DFT results

Pr$_{2}$CBr (P6$_{3}$/mmc, No. 194) / r2SCAN / CIELAB lightness: 60 / color coordinate a*: 1 / yellowness (b*): -1 / metric chroma C*$_{ab}$: 2
Zr-Pt-Sn compound Zr$_{6}$PtSn (Pm-3, No. 200) / r2SCAN / CIELAB lightness: 87 / color coordinate a*: 3 / yellowness (b*): 10 / metric chroma C*$_{ab}$: 10
Mg-Zr compound MgZr$_{3}$ (P4/mmm, No. 123) / r2SCAN / CIELAB lightness: 81 / color coordinate a*: 2 / yellowness (b*): 0.00 / metric chroma C*$_{ab}$: 2
Sr-Ir-Ga compound Sr$_{4}$Ir$_{2}$Ga$_{3}$ (C2/m, No. 12) / r2SCAN / CIELAB lightness: 74 / color coordinate a*: 4 / yellowness (b*): 6 / metric chroma C*$_{ab}$: 7
V$_{3}$Ge (vanadium germanide) (P4/mmm, No. 123) / r2SCAN / CIELAB lightness: 81 / color coordinate a*: -1 / yellowness (b*): 3 / metric chroma C*$_{ab}$: 3
HgAs$_{2}$ (mercury arsenide) (C2/m, No. 12) / r2SCAN+rVV10 / CIELAB lightness: 71 / color coordinate a*: -1 / yellowness (b*): 0.00 / metric chroma C*$_{ab}$: 1
MgCuSn2P4 (I-4) / r2SCAN / CIELAB lightness: 64 / color coordinate a*: -4 / yellowness (b*): 0.00 / metric chroma C*$_{ab}$: 4
Y2ZrIn3 (P4/mmm) / r2SCAN / CIELAB lightness: 76 / color coordinate a*: 0.00 / yellowness (b*): 2 / metric chroma C*$_{ab}$: 2
Hf3CoNi2Al3 (P-62m) / r2SCAN / CIELAB lightness: 81 / color coordinate a*: -2 / yellowness (b*): 3 / metric chroma C*$_{ab}$: 4
La-Pd-Cu compound La$_{2}$PdCu (P2$_{1}$/m, No. 11) / r2SCAN / CIELAB lightness: 76 / color coordinate a*: 0.00 / yellowness (b*): 12 / metric chroma C*$_{ab}$: 12
Rh2ZnIn (Fm-3m) / r2SCAN / CIELAB lightness: 78 / color coordinate a*: -2 / yellowness (b*): 3 / metric chroma C*$_{ab}$: 4
CrFe2Zn (Cmmm) / r2SCAN / CIELAB lightness: 80 / color coordinate a*: -1 / yellowness (b*): 1 / metric chroma C*$_{ab}$: 2
Co$_{2}$Se (cobalt selenide) (Cmcm, No. 63) / r2SCAN+rVV10 / CIELAB lightness: 79 / color coordinate a*: -1 / yellowness (b*): 4 / metric chroma C*$_{ab}$: 4
Sc2PdAu (P4/mmm) / r2SCAN / CIELAB lightness: 67 / color coordinate a*: 10 / yellowness (b*): 24 / metric chroma C*$_{ab}$: 26
Rh-Pt-Zn-Al compound RhPtZnAl (P4mm, No. 99) / r2SCAN / CIELAB lightness: 77 / color coordinate a*: 2 / yellowness (b*): 3 / metric chroma C*$_{ab}$: 4
Y-Au-Zn-Al compound Y$_{4}$AuZn$_{2}$Al (R-3m, No. 166) / r2SCAN / CIELAB lightness: 76 / color coordinate a*: 0.00 / yellowness (b*): -1 / metric chroma C*$_{ab}$: 1
Ba3Zn8In3 (Immm) / r2SCAN / CIELAB lightness: 86 / color coordinate a*: 0.00 / yellowness (b*): 1 / metric chroma C*$_{ab}$: 1
Mn-Co compound MnCo$_{4}$ (I4/m, No. 87) / r2SCAN / CIELAB lightness: 81 / color coordinate a*: -1 / yellowness (b*): 2 / metric chroma C*$_{ab}$: 2
Ca$_{2}$ZrRh$_{4}$As$_{3}$ (calcium zirconium rhodium arsenide) (P-4m2, No. 115) / r2SCAN / CIELAB lightness: 74 / color coordinate a*: 3 / yellowness (b*): 0.00 / metric chroma C*$_{ab}$: 3
Sr$_{2}$CoPdN (strontium cobalt palladium nitride) (P4/mmm, No. 123) / r2SCAN / CIELAB lightness: 73 / color coordinate a*: 3 / yellowness (b*): -1 / metric chroma C*$_{ab}$: 3
ordered Hf$_{0.5}$Zr$_{0.5}$B$_{2}$ (Pmmm, No. 47) / r2SCAN / CIELAB lightness: 77 / color coordinate a*: 0.00 / yellowness (b*): 1 / metric chroma C*$_{ab}$: 1
Mg-Ni-Pd-Zn compound MgNiPdZn (F-43m, No. 216) / r2SCAN / CIELAB lightness: 81 / color coordinate a*: -5 / yellowness (b*): 4 / metric chroma C*$_{ab}$: 6
La-Ni-Cu-Al compound LaNiCuAl$_{5}$ (Imm2, No. 44) / r2SCAN / CIELAB lightness: 82 / color coordinate a*: -1 / yellowness (b*): 2 / metric chroma C*$_{ab}$: 2
orthorhombic AgNZr3 (Cmcm) / r2SCAN / CIELAB lightness: 79 / color coordinate a*: -2 / yellowness (b*): 10 / metric chroma C*$_{ab}$: 10
Mg-Cu-Zn-Ga compound MgCu$_{4}$ZnGa$_{2}$ (P4/mmm, No. 123) / r2SCAN / CIELAB lightness: 82 / color coordinate a*: -2 / yellowness (b*): -4 / metric chroma C*$_{ab}$: 4
Sr-Zn compound SrZn$_{11}$ (I4$_{1}$/amd, No. 141) / r2SCAN / CIELAB lightness: 89 / color coordinate a*: -1 / yellowness (b*): 0.00 / metric chroma C*$_{ab}$: 1
Ca$_{4}$Cu$_{3}$Sb$_{8}$ (calcium copper antimonide) (P-4m2, No. 115) / r2SCAN+rVV10 / CIELAB lightness: 78 / color coordinate a*: 1 / yellowness (b*): 29 / metric chroma C*$_{ab}$: 29
Sc$_{2}$RhSi$_{3}$ (scandium rhodium silicide) (P6$_{3}$/mmc, No. 194) / r2SCAN / CIELAB lightness: 78 / color coordinate a*: 1 / yellowness (b*): 3 / metric chroma C*$_{ab}$: 3
La-Ru-Ga compound La$_{2}$Ru$_{2}$Ga (Cmce, No. 64) / r2SCAN / CIELAB lightness: 79 / color coordinate a*: 1 / yellowness (b*): 0.00 / metric chroma C*$_{ab}$: 1
La$_{2}$Pt$_{4}$CuSi$_{3}$ (lanthanum platinum copper silicide) (P-4m2, No. 115) / r2SCAN / CIELAB lightness: 74 / color coordinate a*: 2 / yellowness (b*): 1 / metric chroma C*$_{ab}$: 2
Mg-V-Rh compound MgVRh (I4/mmm, No. 139) / r2SCAN / CIELAB lightness: 82 / color coordinate a*: 1 / yellowness (b*): 0.00 / metric chroma C*$_{ab}$: 1
LiPt$_{2}$CdH (lithium platinum cadmium hydride) (P4/mmm, No. 123) / r2SCAN / CIELAB lightness: 75 / color coordinate a*: -2 / yellowness (b*): 0.00 / metric chroma C*$_{ab}$: 2